First-principles data

We ran r2SCAN+rVV10 with HSE06 band edges on BeS(100) with a MnTe(11-20) overlayer and found that its VBO (MnTe − BeS) is 3.10 eV and its CBO (MnTe − BeS) is 0.0908 eV.

When Sc2O2S(0001) with a Rb2Se(111) overlayer is calculated with r2SCAN+rVV10 with HSE06 band edges, the VBO (Rb2Se − Sc2O2S) is 2.35 eV and the CBO (Rb2Se − Sc2O2S) is 1.73 eV.

We ran r2SCAN+rVV10 with HSE06 band edges on triclinic HfZrO4(001) [baddeleyite (001)] with a SrWO4(112) overlayer and found that its VBO (SrWO4 − HfZrO4) is -0.375 eV and its CBO (SrWO4 − HfZrO4) is 0.206 eV.

When Si(110) with an AgInO2(01-12) overlayer is calculated with r2SCAN+rVV10 with HSE06 band edges, the VBO (AgInO2 − Si) is -1.25 eV and the CBO (AgInO2 − Si) is -0.748 eV.

When BeO(10-10) with a Ba2TiSi2O8(100) overlayer is calculated with r2SCAN+rVV10 with HSE06 band edges, the VBO (Ba2TiSi2O8 − BeO) is -0.361 eV and the CBO (Ba2TiSi2O8 − BeO) is -4.09 eV.

When R-3m Ba3V2O8(0001) on Pbcn MgNb2O6(100) is calculated with r2SCAN+rVV10 with HSE06 band edges, the VBO (Ba3V2O8 − MgNb2O6) is 0.0163 eV and the CBO (Ba3V2O8 − MgNb2O6) is 0.176 eV.

When MgTiO3(01-12) with a ferroelectric orthorhombic HfO2(210) overlayer, coincidence cell 2 is calculated with r2SCAN+rVV10 with HSE06 band edges, the VBO (HfO2 − MgTiO3) is 0.356 eV and the CBO (HfO2 − MgTiO3) is 1.13 eV.

We ran r2SCAN+rVV10 with HSE06 band edges on Bi2OS2(001) with a Cu2CdSiTe4(001) overlayer and found that its VBO (Cu2CdSiTe4 − Bi2OS2) is 1.10 eV and its CBO (Cu2CdSiTe4 − Bi2OS2) is 1.30 eV.